First-principles data

[DFT-PBEsol] SrIrRh [Imma]: K_0 = 145 GPa